Calculated properties

non-crystalline InGaZnO4, Zn atom (bonded to 5 O; 3.22 Å from the defect) at interstitial H (charge -1; as a hydroxyl; nearest metals Ga at 2.3 Å, Ga at 2.4 Å, Ga at 2.7 Å, Zn at 2.7 Å and Zn at 2.7 Å); HSE06 on r2SCAN geometries (remark: such values missed their lab check; a learned potential made the glass; the structure isn't a minimum in HSE06; it may ionize in a larger cell; metals trap two of the electrons, and in HSE06 such forms are almost never as stable as charge +1; includes a lasting rearrangement of the glass); quadrupole coupling C_Q of ⁶⁷Zn: 14.8 MHz